Cu/Ni<sub>3</sub>/Co<sub>1</sub>/Rh<sub>1</sub>/Zn<sub>1</sub> multilayer under +2% strain | PBEsol | strain energy E<sub>strain</sub> of the magnet/cap stack: 0.993 J m⁻²
Os(substrate)/Co<sub>2</sub>/Re<sub>1</sub>/Ag<sub>1</sub> strained by +0.5% | PBEsol | strain energy E<sub>strain</sub> of the magnet/cap stack: 1.58 J m⁻²
Ru/Co4/Ti1/Pt1 at −2.3% strain | PBEsol | strain energy E<sub>strain</sub> of the magnet/cap stack: 2.18 J m⁻²